Within r²SCAN, Va_Ga^× (site 2 of 2) in orthorhombic Ga4InN5 (Imm2) (30-atom simulation cell, with respect to the elemental phases) is found to have a defect formation energy of 7.44 eV.

Within r²SCAN, Rb_i^× in triclinic CuRb4Si2O7 (P-1) (28-atom simulation cell) is found to have a largest host-atom relaxation distance of 0.962 Å.

Within PBEsol, Ga_Ni in cubic nickel (Fm-3m) (1 out of 27) is found to have a substitution energy of -1.18 eV.

Within HSE06, hexagonal pentacopper silicide (P-62m) (remark: doubtful: it includes the strain energy of another functional's geometry) is found to have an enthalpy of formation of -0.04 eV atom⁻¹.

monoclinic ZrSc3O6 (P2_1/m) was studied in r2SCAN+rVV10, where its electronic density of states near the Fermi level (within about 0.4 eV) equals 0.095 states/eV per atom.

A (110) film of ZrTiCoPd (about 8 Å thick (on the ordered crystal's own axes), with Ir for the outermost Co) was studied in PBEsol, where its mean nearest-neighbour distance equals 2.576 Å, its separation of the outermost nuclei along the surface normal equals 6.557 Å and its substituent–host NN distance in the slab equals 2.486 Å.

A (100) slab of orthorhombic Ga3In2As2Sb3 (Imm2) (8.6 Å slab) was studied in rev-vdW-DF2, where its electron affinity (EA) equals 4.16 eV.

Ge_Rh^× in tetragonal Rh2CaBaGe2 (P4mm) (24-atom simulation cell) was studied in r²SCAN, where its average displacement of first-nearest-neighbor atoms away from the defect site equals 0.137 Å and its largest host-atom relaxation distance equals 0.176 Å.

Mg3Y3IrPt2 (P-62m) was studied in HSE06, where its electronic density of states near the Fermi level (within about 0.2 eV) equals 0.538 states/eV per atom.

Within HSE03, Ga_Al in rhombohedral BaSb2Al2O7 (R32) (1 out of 8) is found to have a theoretical width of the largest electronic gap close to EF of 4.204 eV and a theoretical electronic gap between occupied and empty levels of 4.204 eV.

Pb_Al (3-fold site) in D011 nickel trialuminide (1 out of 24) was studied in PBEsol, where its substitution energy equals 1.95 eV.

Within r²SCAN, Ag_Mo (site 2 of 2) in monoclinic Mo2Zn3O9 (P2_1/m) (1 out of 4) is found to have a lattice parameter a of 7.732 Å, a b lattice parameter of 7.052 Å, a cell length c of 8.394 Å, an average distance from the impurity site to the 4 nearest atoms of 1.935 Å and a per-atom volume change ΔV/V0 of -2.302 %.

Within BEEF-vdW, Au substituting for Rh in IrRhNi2 (I-4m2) (1 in 9) is found to have an electronic density of states near the Fermi level (within about 0.4 eV) of 1.426 states/eV per atom.

Within RS-DDH, Se_O (next to 2 Si) in K2NiF4-type C2S (x_Se = 2.78%) is found to have a theoretical width of the largest electronic gap close to EF of 6.208 eV and a theoretical electronic gap between occupied and empty levels of 6.208 eV.

A (110) slab of tetragonal Ni5Sc4Ca (P4/mmm) (9.0 Å slab) was studied in r²SCAN, where its work function equals 3.33 eV.

Within PBEsol+DMFT, cubic RuFeSr2O6 (Fm-3m) is found to have a largest lasting magnetic moment of any d shell in the paramagnetic regime of 4.568 μ_B and a largest unscreened (instantaneous) d-shell local moment of 4.611 μ_B.

Within HSE06, a (100) slab of tetragonal AlZn2Ti5 (I4/mmm) (9.9 Å slab) is found to have an electronic density of states near the Fermi level (within about 0.2 eV) of 0.694 states/eV per atom.

monoclinic UZr3S4Se4 (Pm) was studied in PBEsol, where its enthalpy of formation equals -1.38 eV atom⁻¹.

Within r2SCAN+D3(BJ), a neutral Zr vacancy in ZrS2I2 (C2/m) (30-atom cell) is found to have an average displacement of first-nearest-neighbor atoms away from the defect site of -0.070 Å and a largest host-atom relaxation distance of 0.448 Å.

Within PBEsol, S_P in monoclinic B2PAs (Cm) (biaxial ε∥ = +1.2% in (10-10) ({211} in cubic indices), 1/9 substitution) (remark: doubtful) is found to have a substitution energy of 1.67 eV.

Within vdW-DF3-opt1, a (101) slab of tetragonal Ga2InTe4 (I-42m) (10.9 Å slab) (remark: doubtful: it includes the strain energy of another functional's geometry) is found to have a surface energy γ of 0.36 J/m^2.

Within r²SCAN, Sn_Ti in orthorhombic BTO (1 out of 8) is found to have a lattice parameter a of 3.989 Å, a b lattice parameter of 5.726 Å, a cell length c of 5.747 Å, an average distance from the impurity site to the 6 nearest atoms of 2.075 Å and a per-atom volume change ΔV/V0 of 0.797 %.

A (110) slab of cubic GaFeMn2 (Fm-3m) (4.1 Å slab) was studied in HSE12 (remark: doubtful), where its work function equals 4.47 eV.

triclinic NbTaLi6O8 (P-1) was studied in HSE03 (remark: doubtful: it includes the strain energy of another functional's geometry), where its ΔE_mix vs. C2/m Li3TaO4 and C2/m Li3NbO4 equals 0.101 meV per atom.